First-principles data

| Crystal | Space group | Case | Method | Remark | Result |
|---|---|---|---|---|---|
| Zr2CuSi2(001) slab | C2/m | - | r2SCAN | - | γ_surf 1.91 J/m2 |
| NaNi4As3(001) slab | P4/mmm | - | the study of adsorption in HSE06 (starting from r2SCAN's structures) | - | E_ads(H) from HSE06 -0.086 eV; energy of adsorption of CO from the Heyd–Scuseria–Ernzerhof (HSE06) functional -0.26 eV; ΔE_ads(H) − ΔE_ads(CO) (HSE06) 0.17 eV |
| TlY17Ir6O36(001) slab | P1 | - | r2SCAN | - | γ_surf 1.18 J/m2 |
| CrGe (chromium monogermanide) | P2_13 | - | r2SCAN | - | bulk modulus B0 75 GPa |
| thortveitite-type cadmium diarsenate | C2/m | - | r2SCAN | - | theoretical band gap Eg 2.46 eV |
| Gd2WO6 | P2_12_12_1 | - | HSE06 | - | theoretical minimum vertical gap between the valence and conduction bands 4.95 eV; theoretical band gap including spin-orbit coupling 4.87 eV |
| Hf6CoGa2 | P-62m | - | PBEsol | - | mass density 12.60 g/cm3; formation energy with respect to competing phases -15 meV per atom; DOS at the Fermi level 1.19 per eV per atom |
| MgZn7O8 | Cm | - | HSEsol | - | cell volume per atom 11.6 Å3/atom |
| stannite Cu2HgSiTe4 | I-42m | - | r2SCAN+rVV10 | - | magnetic moment 0.00 μ_B/atom |
| Al2Se3 | R-3m | - | r2SCAN+D4 | - | rigidity modulus 24 GPa; E-modulus 60 GPa |
| TaO (tantalum(II) oxide) | Pm-3m | - | PBEsol | - | rigidity modulus 180 GPa; E-modulus 447 GPa |
| Ta4BeB3 | Amm2 | - | r2SCAN | - | mass density 13.71 g/cm3; formation energy with respect to competing phases -20 meV per atom; E_coh per atom 7.56 eV/atom; DOS at the Fermi level 0.20 per eV per atom |
| LuBiO2 | R-3m | H interstitial (H_i) | r2SCAN | - | E_bind (single H interstitial) -1.07 eV; change in cell volume induced by one extra hydrogen atom 10.3 Å³; change in total magnetization of the cell upon insertion of one H atom 0.00 μ_B |
| In2SiS3 | P-1 | - | r2SCAN+rVV10 | - | theoretical minimum vertical gap between the valence and conduction bands 1.76 eV |
| Cu2In2Te3S(20-1) slab | C2 | - | r2SCAN+rVV10 | - | γ_surf 0.53 J/m2 |
| Nd2SiS(010) slab | Cmcm | - | r2SCAN | on the Nd side of (010), C next to Nd, H to Nd and Si | r2SCAN activation energy for dissociation of adsorbed CH4 1.22 eV; activation barrier Ea for dissociative adsorption of CH4(g) calculated with the r2SCAN functional 1.11 eV; DFT-r2SCAN energy of side-by-side CH4 dissociation products 0.29 eV; r2SCAN TS energy for CH4 dissociation relative to the gas-phase molecule and clean surface 1.11 eV |